First-principles data

1. CdCoNiPb (F-43m): LAK magnetization M 0.45 μ_B/atom
2. La2VNiO6 (R-3): HISS (remark: not the ground state) magnetization M 0.30 μ_B/atom
3. ZrMoS2Te2 (P-6m2): r²SCAN+rVV10 magnetization M 0.01 μ_B/atom
4. MoAlOCl4 (C2/m): HSE06 hybrid DFT (remark: doubtful) magnetization M 0.08 μ_B/atom